At the DFT (PBE) level, BeSnO3 (space group R-3c, No. 167) shows a formation enthalpy of -1.97 eV per atom.

According to DFT (PBE), Na2Nb3B14 (space group P6/mmm) has a G of 133 GPa and a Young modulus of 322 GPa.

At the DFT (PBE) level, Cs3TaTe4 (space group P-421c) shows a V/N of 51.0 Å^3/atom.

According to DFT (r2SCAN), CsK3O(NO2)2 (space group Immm, No. 71) (remark: the magnetic order is undecided) has a largest atomic magnetic moment of 0.08 Bohr magnetons, a magnetization of 0.01 T, an unsigned degree of spin polarisation at EF of 21 % and an energetic preference for ferromagnetism over the lowest-lying alternative ordering of 2 meV per magnetic atom.

At the r²SCAN+rVV10 level, VS (vanadium monosulfide) (space group Pnma, No. 62) (non-spin-polarized) shows a mass density of 5.15 g/cm^3, a cohesive energy of 5.09 eV per atom and a density of states at the Fermi level of 0.887 per eV per atom. As measured, VS (phase not stated) has a density of 4.89 g/cm³.

According to DFT (r2SCAN), K2Pb(CO3)2 (space group R-3m, No. 166) has a formation enthalpy of -1.71 eV per atom.

According to DFT (r2SCAN), Na3Al(BO3)2 (space group P-3) has a net magnetization of 0.00 μ_B/atom.

At the DFT (r2SCAN) level, CdAu2F8 (space group P422, No. 89) shows a net magnetization of 0.00 μ_B/atom.

According to DFT (r2SCAN), ZrCoSn (space group P-62m, No. 189) (non-spin-polarized) has a G of 72 GPa and a Young modulus of 187 GPa.

At the DFT (r2SCAN) level, OsB5 (space group P6/mmm, No. 191) shows a formation enthalpy of 1.26 eV per atom.

At the DFT (r2SCAN) level, hexagonal Laves phase LuOs2 shows a mass density of 17.79 g/cm^3, an E_hull (compound itself excluded from the hull) of -252 meV/atom, a cohesive energy of 7.26 eV per atom and a density of states at the Fermi level of 0.99 per eV per atom.

At the r²SCAN+U+rVV10 level, AgMoCl6 (space group C2, No. 5) shows a formation enthalpy of -0.84 eV per atom.

At the DFT (r2SCAN) level, TlScO2 (space group Pmmn, No. 59) shows a V/N of 16.7 Å^3/atom.

According to DFT (r2SCAN), NaLu3MnF12 (space group P3, No. 143) (remark: the magnetic order is undecided) has a net magnetization of 0.29 μ_B/atom.

At the DFT (r2SCAN) level, Ra2BaPtTe2 (space group P-3m1, No. 164) shows a net magnetization of 0.00 μ_B/atom.

According to r²SCAN+rVV10, Zr5As2Te4 (space group R-3m, No. 166) has a formation enthalpy of -1.17 eV per atom.